DFT results

a shorted capacitor of polar (Pca21) HfO2 (001) between Si-ended WSi2(001) electrodes, 8 cation planes thick, tetragonal WSi2 strained to fit the film, abrupt single-domain model, polarization counted from cubic fluorite, polarized from bottom to top, with one O moved from the film's outermost layer into the electrode at the top interface, one per 52 Å², neutral cell by PBEsol with a finer k-mesh on r²SCAN+rVV10 geometries (remark: the same calculation in r2SCAN+rVV10 missed its lab check) => energy to move that O into the electrode 4.17 eV
IrAl/HfO2/IrAl capacitor (polar Pca2_1 (001) film, (110) electrodes, short-circuited), 8 cation planes thick, CsCl-type IrAl strained to fit the film, abrupt single-domain model, polarization counted from cubic fluorite, polarized from bottom to top, with one O moved from the film's outermost layer into the electrode at the top interface, one per 79 Å², neutral cell by r²SCAN+rVV10 (remark: this method missed its lab check) => energy to move that O into the electrode 3.98 eV
ferroelectric Pca2_1 HfO2(001) film sandwiched between W(110) electrodes under short-circuit conditions, 8 cation planes thick, bcc W strained to fit the film, abrupt single-domain model, polarization counted from cubic fluorite, polarized from bottom to top, with one O moved from the film's outermost layer into the electrode at the top interface, one per 79 Å², neutral cell by LDA on r²SCAN+rVV10 geometries (remark: the same calculation in r2SCAN+rVV10 missed its lab check) => energy to move that O into the electrode 2.94 eV
ferroelectric Pca2_1 Hf0.5Zr0.5O2(001) film sandwiched between Cr(110) electrodes under short-circuit conditions, 8 cation planes thick, ordered alloy, bcc Cr strained to fit the film, abrupt single-domain model, polarization counted from cubic fluorite, polarized from bottom to top, with one O moved from the film's outermost layer into the electrode at the top interface, one per 79 Å², neutral cell by PBEsol on r²SCAN+rVV10 geometries (remark: the same calculation in r2SCAN+rVV10 missed its lab check; the electrode is strained by up to 5.4%) => energy to move that O into the electrode 2.65 eV